Computed values

According to DFT (PBEsol), orthorhombic B4MnNb in Pmmm (+3% uniaxial strain along [010]) has a D(E) averaged from about 0.4 eV below to about 0.4 eV above E_F of 0.418 states/eV per atom, a maximum local spin moment of 2.095 Bohr magnetons, an elastic strain energy of 8.756 meV/atom and a σ_uniaxial (tensile > 0) of 10.67 GPa.
At the PW91 level, rhombohedral BCNbV in R3m (+3% uniaxial strain along [0001]) shows a calculated electronic band gap of 0.00 eV.
According to DFT (PBE), Rh2Sn in Pnma (-1% uniaxial strain along [010]) has a D(E) averaged from about 0.4 eV below to about 0.4 eV above E_F of 0.765 states/eV per atom, an elastic strain energy of 0.369 meV/atom and a σ_uniaxial (tensile > 0) of -0.853 GPa.
At the DFT (PBE) level, cubic O6ScSn2Ta in Fm-3m (at 10 GPa) shows an average volume per atom of 12.9 Å³ per atom.